Computed values

1. BiRuSe [P2₁/c]: r²SCAN dE_g/dP 10.7 meV/GPa, theoretical hydrostatic deformation potential of the gap (dE_g/dlnV) -1.26 eV, theoretical hydrostatic deformation potential of the lowest direct gap (dE/d ln V) -1.58 eV, bulk modulus 117 GPa